{"formula": "Ba1 Pb1 S4 Sr2", "sg": "P2/m, No. 10", "xc": "PBEsol", "mean atomic volume [Å³ per atom]": 27.7}
{"formula": "KIn4", "sg": "I4/mmm", "xc": "r²SCAN", "mean atomic volume [Å³ per atom]": 29.9}
{"formula": "Ga2AlNP2", "sg": "P3m1", "xc": "r²SCAN", "mean atomic volume [Å³ per atom]": 17.1}
{"formula": "Cd1 Y2 Zn3 Zr2", "sg": "I4mm, No. 107", "xc": "PET-MAD-S 1.6 (machine-learned potential)", "mean atomic volume [Å³ per atom]": 21.3}
{"formula": "Nb2 Re3", "sg": "C2/m, No. 12", "xc": "PBEsol", "mean atomic volume [Å³ per atom]": 15.6}
{"formula": "Cd1 Hg1 S4 Zn2", "sg": "R3m, No. 160", "case": "-1.5% uniaxial strain along [11-20]", "xc": "HSE06", "mean atomic volume [Å³ per atom]": 22.6}
{"formula": "Rb4Pd2Se3S", "sg": "Cm", "xc": "MACE-MPA-0 (machine-learned potential)", "mean atomic volume [Å³ per atom]": 29.8}
{"formula": "Al1 In1 Mg1 O4", "sg": "R3m, No. 160", "case": "+2% uniaxial strain along [0001]", "xc": "PET-MAD-S 1.6+D3(BJ) (machine-learned potential)", "mean atomic volume [Å³ per atom]": 11.1}